At the hybrid DFT (HSE06) level, Mg2SnGeAsP3 in P1 (remark: doubtful: it includes the strain energy of another functional's geometry) shows a mixing energy relative to Mg2SnGeP4 and Mg2SnGeAs4 in the I-4 structure of 2.378 meV atom⁻¹.